Calculated properties

| Crystal | Space group | Case | Theory | Remark | Defect formation enthalpy ΔHf [eV] |
|---|---|---|---|---|---|
| Na4TiO4 | P-1 | neutral O interstitial, 36-atom cell, from the pure elements | LDA | doubtful: it includes the strain energy of another functional's geometry | -0.15 |
| Ni5SiSe2 | - | neutral nickel-on-selenium antisite in a sheet, 32-atom cell, chemical potentials of the pure elements | SCAN+rVV10 | doubtful: it includes the strain energy of another functional's geometry | 3.30 |